Formula & System & Functional & Remark & avg. out-of-plane polar cation–anion offset (bulk) [Å] \\
\hline
tetragonal P4mm PbTiO$_3$ (001) grown on a SrO-terminated SrRuO$_3$(001) bottom electrode and capped with an Al(001) top electrode, in short circuit & 17 cation planes thick, ending in TiO2, cubic perovskite SrRuO3 and fcc Al strained to fit the film, abrupt single-domain model, polarized away from the top interface & r2SCAN+rVV10 & not checked against measurements & 0.41 \\
polar Pca2_1 HfO$_2$(001) slab between the C faces of two TiC(111) electrodes shorted together & 8 cation planes thick, rock-salt TiC strained to fit the film, single domain, polarization counted from cubic fluorite & r2SCAN+rVV10 & not checked against measurements & 0.29 \\
a shorted capacitor of polar (Pca21) Hf0.5Zr0.5O2 (001) between W(110) electrodes & 8 cation planes thick, ordered alloy, bcc W strained to fit the film, abrupt single-domain model, polarization counted from cubic fluorite, with Pt in place of the metal of the electrode's first plane at its top interface, polarized away from the top interface & r2SCAN+rVV10 & not checked against measurements & 0.29 \\